DFT results

Crystal & Space group & Theory & Remark & ω$_{max}$(Γ) [cm-1] \\
\hline
HfO$_{4}$Ti & I4$_{1}$/a & PBEsol+SOC & without LO-TO splitting & 770 \\
LiO$_{6}$RuSb$_{2}$ & R3 & PBEsol & without LO-TO splitting & 544 \\